First-principles data

amorphous InGaZnO4, In atom (with a share of the trapped electrons; neighbours O at 2.01, 2.17 and 2.22 Å; nearest metal In at 2.81 Å; 2.04 Å from the defect) at an O vacancy (charge 0; the missing O was bonded to 3 In and 1 Zn; nearest metals In at 1.5 Å, In at 2.0 Å, In at 2.4 Å, Zn at 2.5 Å and Zn at 3.1 Å) / LAK ΔSCF on r2SCAN geometries (remark: not checked against measurements; a learned potential made the glass) / ΔE_B(In 3d) with respect to the pristine-film In average -0.53 eV
amorphous oxide with a metal composition of In:Ga:Zn = 2:1:1, metal atom (of those within 4 Å) whose 1s level changes most at interstitial H (charge +1) / HSE06 ΔSCF on r2SCAN geometries (remark: not checked against measurements; a learned potential made the glass; without the cell's charged background, about 0.2 eV higher per unit of positive charge; some sites include a lasting rearrangement of the glass) / In 3d ⟨ΔE_b⟩ over 17 In sites (zero at the mean In binding energy of the film without defects) 0.22 eV / ΔE_B(In 3d) relative to the In average in the defect-free film (minimum of 17 In sites) -0.20 eV / maximum ΔE_B(In 3d) over 17 In-occupied sites, referenced to the mean for In in the defect-free film 0.69 eV / average In 3d chemical shift for indium bonded to 5 O (9 sites, relative to the mean indium binding energy in the defect-free film) 0.28 eV / average In 3d chemical shift for indium bonded to 6 O (8 sites, relative to the mean indium binding energy in the defect-free film) 0.16 eV
amorphous oxide with a metal composition of In:Ga:Zn = 10:1:1, In atom (neighbours O at 2.06, 2.15, 2.20 and 2.23 Å; H at 1.93 Å; nearest metal Zn at 2.95 Å; 1.87 Å from the defect) at an O vacancy holding two H (charge +2; as one H on metal and a hydroxyl; the missing O was bonded to 3 In and 1 Zn; nearest metals In at 1.9 Å, In at 2.3 Å, Zn at 2.6 Å, In at 2.8 Å and In at 3.4 Å) / r2SCAN ΔSCF (remark: not checked against measurements; a learned potential made the glass; without the cell's charged background, about 0.2 eV higher per unit of positive charge) / ΔE_B(In 3d) with respect to the pristine-film In average 0.19 eV
bixbyite In2O3 (Ia-3, no. 206), N_O-F_O pair, charge 0, atom: In with 4 O at 2.11 to 2.26 Å, 1 N at 2.12 Å and 1 F at 2.53 Å, 2.1 Å from the defect / PBEsol ΔSCF on r2SCAN geometries (remark: such values missed their lab check, which had only other elements) / indium 3d core-electron binding energy minus its value at the same site in the defect-free lattice -0.11 eV / In 3d XPS chemical shift vs. the mean of all indium sites in the defect-free crystal -0.10 eV